Calculated properties

| formula | symmetry | case | theory | remark | substitution energy E$_{sub}$ [eV] |
|---|---|---|---|---|---|
| Ir3Ni4 | I4/mmm | Rh substituting for Ir (next to 8 Ir and 4 Ni), 1 in 15 | PET-OMat-S (machine-learned potential) | - | -0.03 |
| zinc telluride (ZnTe) | No. 181 | substitutional Au impurity at the Zn site, 1 in every 12 substituted | PBEsol | doubtful | 0.88 |
| cubic lanthanum oxide | - | substitutional Sr impurity at the La site (site 1 of 2), 1 in every 16 substituted | PBEsol | - | 3.75 |
| intermetallic In$_6$Al$_7$ | No. 166 | substitutional Hg impurity at the In site (16-fold site), 1 in every 24 substituted | PET-MAD-S 1.6 (machine-learned potential) | - | 0.24 |
| BaSi2 | P4332 | Sr substituting for Ba, 1 in 16 | rev-vdW-DF2 | doubtful: it includes the strain energy of another functional's geometry | 0.05 |
| Pt$_5$PdSe$_{12}$ (platinum palladium selenide) | No. 12 | substitutional As impurity at the Se site (site 4 of 4), 1 in every 24 substituted | r²SCAN+rVV10+SOC | doubtful: it includes the strain energy of another functional's geometry | 0.46 |
| tantalum triselenide (TaSe$_3$) | No. 11 | substitutional Mg impurity at the Ta site (site 2 of 2), 1 in every 8 substituted | rVV10 | - | 1.39 |
| akimotoite (magnesium metasilicate) | - | substitutional In impurity at the Si site, 1 in every 8 substituted | PET-OMat-S (machine-learned potential) | - | 5.59 |
| intermetallic Ir$_2$Ni$_5$Ga | No. 69 | substitutional Ge impurity at the Ga site, 1 in every 4 substituted | r²SCAN | - | 0.35 |
| ordered MgSn$_{0.5}$Si$_{0.5}$As$_2$ | No. 82 | substitutional Ga impurity at the Mg site (site 2 of 2), 1 in every 10 substituted | r²SCAN+D3(BJ)-ATM | - | 1.81 |
| cubic FeBaO$_3$ | No. 221 | substitutional vanadium impurity at the Fe site, 1 in every 7 substituted | r²SCAN+rVV10 | doubtful: it includes the strain energy of another functional's geometry | -4.50 |
| A15 Mo3Ge | Pm-3n | In substituting for Ge, 1 in 8 | HSE06 | - | 1.44 |
| Ni$_5$ZnP (nickel zinc phosphide) | No. 123 | substitutional Te impurity at the P site, 1 in every 4 substituted | HSE06 | doubtful: it includes the strain energy of another functional's geometry | 2.25 |
| intermetallic Ir$_2$CoNiAl$_4$ | No. 123 | substitutional Au impurity at the Ni site, 1 in every 4 substituted | MACE-MPA-0 (machine-learned potential) | - | 0.98 |
| ZrTiSi (zirconium titanium silicide) | No. 157 | substitutional Ge impurity at the Si site (next to 6 Ti and 3 Zr), 1 in every 9 substituted | r²SCAN | - | 0.20 |
| intermetallic NbMo$_3$ | No. 123 | substitutional Ti impurity at the Nb site, 1 in every 8 substituted | r²SCAN+SOC | doubtful: it includes the strain energy of another functional's geometry | -0.15 |